According to PBEsol+DMFT, BaLaNiSbO6 (space group Cm) (at 2 GPa) has a largest lasting magnetic moment of any d shell in the paramagnetic regime of 1.864 Bohr magnetons and a max. instantaneous d moment of 1.903 Bohr magnetons. At the PBEsol+DMFT level, tetragonal Sc₃Co₂Zn (space group No. 123) (remark: not the ground state) shows a largest lasting magnetic moment of any d shell in the paramagnetic regime of 0.228 Bohr magnetons, a max. instantaneous d moment of 1.431 Bohr magnetons and a mass enhancement factor of 1.343. At the PBEsol+DMFT level, Mn2Co4AlSi (space group R-3m) shows a largest lasting magnetic moment of any d shell in the paramagnetic regime of 3.285 Bohr magnetons and a max. instantaneous d moment of 3.492 Bohr magnetons. According to PBEsol+DMFT, hexagonal Sc₆RuSe₂ (space group No. 189) has a largest lasting magnetic moment of any d shell in the paramagnetic regime of 0.049 Bohr magnetons, a max. instantaneous d moment of 1.478 Bohr magnetons and a mass enhancement factor of 1.013. At the PBEsol+DMFT level, cubic TaCo₄Cu (space group No. 216) ((001) biaxial strain, ε∥ = +4.5%, ε⊥ = 0) shows a largest lasting magnetic moment of any d shell in the paramagnetic regime of 0.468 Bohr magnetons, a max. instantaneous d moment of 1.514 Bohr magnetons and a mass enhancement factor of 1.774. According to PBEsol+DMFT, γ-palladium(II) chloride has a largest lasting magnetic moment of any d shell in the paramagnetic regime of 0.008 Bohr magnetons and a max. instantaneous d moment of 0.830 Bohr magnetons. At the PBEsol+DMFT level, tetragonal LiSr₂RuO₆ (space group No. 87) shows a largest lasting magnetic moment of any d shell in the paramagnetic regime of 0.466 Bohr magnetons, a max. instantaneous d moment of 1.748 Bohr magnetons and a mass enhancement factor of 1.252. At the PBEsol+DMFT level, tetragonal Mn₄Pd₄Pt₅ (space group No. 87) shows a largest lasting magnetic moment of any d shell in the paramagnetic regime of 3.924 Bohr magnetons and a max. instantaneous d moment of 4.030 Bohr magnetons.